Calculated properties

## uncovered GaAs (110) crystal face, etch step *AsH + HCl(g) → Cl (on 1 Ga) + *AsH-H (HCl splitting its H-Cl bond; once the site has reacted with 1 HCl), 1.35 nm² cell
r2SCAN+rVV10 results
length of the new As-H bond in the product: 1.52 Å